First-principles data

K1 Rb1 S3 in Cmc21 was studied in HSE06@PBE, where its computed min. direct gap equals 2.452 eV. the As1 Br1 Cu1 Ga1 (11-20) surface in R3m (4.1 Å thin film) was studied in DFT-PBE, where its computed min. direct gap equals 1.811 eV.